Calculated properties

Q: What does HSE06 give for GdPd2Si2 [I4/mmm] (uniaxial strain ε = -1.5% along [001])?
A: The theoretical band gap is 0.0 eV.

Task: estimate the r2SCAN result for MnFe5Ni2 [P4/mmm].
Answer: formation energy 0.0 eV/atom

Task: estimate the HSE12s result for TaNbCo4 [P-6m2].
Answer: net magnetic moment 1.6 μB/atom

Task: estimate the RS-DDH result for Si2H2Cl4 [P21/c] (uniaxial strain ε = +1.5% along [001]).
Answer: theoretical smallest direct gap 7.480 eV